Computed values

r2SCAN+rVV10//rev-vdW-DF2 predicts that the reaction Mo(N(CH3)2)4* + H* → Mo(N(CH3)2)3* + HN(CH3)2* on Si-terminated Mo3Si(110) (remark: the same calculation in rev-vdW-DF2 missed its lab check; an adsorbed state has a lower form, perhaps behind a barrier; the program warned about an electronic state; only an estimate, as no saddle converged) has an activation energy relative to the separately adsorbed reactants of 1.07 eV.
optB88-vdW//rev-vdW-DF2 predicts that the conversion of adsorbed AlH3Cl and adsorbed ScCl2 into adsorbed AlH2Cl and adsorbed ScHCl2 on Al/Sc-terminated Al3Sc(111) (remark: the same calculation in rev-vdW-DF2 missed its lab check; the barrier may be too low, as DFT didn't follow the whole path; a lower minimum lies just before the saddle; the top lies below the separated reactants or products) has an activation energy relative to the separately adsorbed reactants of -0.53 eV.
optB88-vdW//rev-vdW-DF2 gives the reaction RhCl(PF3)2* + AlCl2* → Rh(PF3)2* + AlCl3* on Al/Rh-terminated RhAl(110) (remark: the same calculation in rev-vdW-DF2 missed its lab check; a lower minimum lies just before the saddle; the top lies below the separated reactants or products) an activation energy relative to the separately adsorbed reactants of -0.10 eV.
optB88-vdW//rev-vdW-DF2 predicts that the surface reaction CH3C(N)CH2O* + O* ⟶ CH3C(N)CHO* + OH* on the Cu(111) slab (remark: the same calculation in rev-vdW-DF2 missed its lab check) has an activation energy relative to the separately adsorbed reactants of 0.75 eV.
rev-vdW-DF2 gives the reaction C2H2* + O* → CHC* + OH* on Pt(111) (remark: this method missed its lab check) an activation energy relative to the separately adsorbed reactants of 1.45 eV.
RPBE//rev-vdW-DF2 predicts that the reaction Mo(CH2CHCH2)Cp(CO)2* + O* → Mo(CH2CCH2)Cp(CO)2* + OH* on Mo(321) (remark: the barrier may be far too high, as the path may not begin at the reactant's lowest pose; only an estimate, as no saddle converged) has an activation energy relative to the separately adsorbed reactants of 1.50 eV.
optB88-vdW//rev-vdW-DF2 gives amidinate-to-amidine conversion on Co(0001) (iPr-amd* + H2O* → HiPr-amd* + OH*) (HiPr-amd: N,N'-diisopropylacetamidine, iPr-amd: N,N'-diisopropylacetamidinate) (remark: the same calculation in rev-vdW-DF2 missed its lab check) an activation energy relative to the separately adsorbed reactants of 0.34 eV.
r2SCAN+rVV10//rev-vdW-DF2 predicts that the surface reaction Ir(CH2CHCH2)(CO)3* + O* ⟶ Ir(CO)3* + CH2CH(CH2)O* on the Ir(111) slab (remark: the same calculation in rev-vdW-DF2 missed its lab check; a bond is so stretched that an adsorbate may be little more than its pieces; a ligand is bound by another atom than usual; the saddle is only one stage's, and another may be higher; the barrier may be far too high, as the path may not begin at the reactant's lowest pose; DFT didn't follow the whole path) has an activation energy relative to the separately adsorbed reactants of 2.74 eV.
r2SCAN+rVV10//rev-vdW-DF2 gives the surface reaction CH3NC(CH3)NCH* + O* ⟶ CH3NC(CH3)NC* + OH* on the Rh(111) slab (remark: the same calculation in rev-vdW-DF2 missed its lab check; the slab's lower magnetic state isn't used) an activation energy relative to the separately adsorbed reactants of 1.59 eV.
RPBE//rev-vdW-DF2 predicts that the reaction Ru(C2H5)F4* + H* → RuF4* + C2H6* on Al-terminated RuAl(100) (remark: the saddle is only one stage's, and another may be higher; a much lower path may exist; DFT didn't follow the whole path) has an activation energy relative to the separately adsorbed reactants of 1.39 eV.
optB88-vdW//rev-vdW-DF2 gives the reaction NH3* + Cl* → NH2* + HCl* on Ni/Si-terminated NiSi(010) (axes b < a < c) (remark: the same calculation in rev-vdW-DF2 missed its lab check; a lower minimum lies just before the saddle) an activation energy relative to the separately adsorbed reactants of 1.32 eV.
optB88-vdW//rev-vdW-DF2 predicts that the reaction of adsorbed MoO(NH)Cl3 with adsorbed H to produce adsorbed MoO(NH)Cl2 and HCl on the Mo/N-terminated (001) surface of β-Mo2N (remark: the same calculation in rev-vdW-DF2 missed its lab check; a much lower path may exist; only an estimate, as no saddle converged) has an activation energy relative to the separately adsorbed reactants of 1.81 eV.
RPBE//rev-vdW-DF2 gives the reaction Ru(EtCp)(dmpd)* + H* → Ru(dmpd)* + EtCpH* on Ru(10-15) (EtCpH: 1-ethylcyclopentadiene, dmpd: 2,4-dimethylpentadienyl) (remark: the path may rise further; the barrier may be far too high, as the path may not begin at the reactant's lowest pose; only an estimate, as no saddle converged) an activation energy relative to the separately adsorbed reactants of 2.04 eV.
optB88-vdW//rev-vdW-DF2 predicts that the reaction SiF* + H* → HF* + Si* on Si-terminated C49-TiSi2(021) (axes a < c < b) (remark: the same calculation in rev-vdW-DF2 missed its lab check) has an activation energy relative to the separately adsorbed reactants of 2.18 eV.
rev-vdW-DF2 predicts that NH2* + O* → NH* + OH* on δ-Ni2Si(100) (Ni termination, b < a < c) (remark: this method missed its lab check; a lower minimum lies just before the saddle) has an activation energy relative to the separately adsorbed reactants of 0.84 eV.
r2SCAN+rVV10//rev-vdW-DF2 predicts that the reaction MoF5* + Si* → MoF4* + SiF* on Si-terminated hexagonal MoSi2(10-11) (remark: the same calculation in rev-vdW-DF2 missed its lab check; the surface itself rearranges; further bonds break past the saddle) has an activation energy relative to the separately adsorbed reactants of 1.28 eV.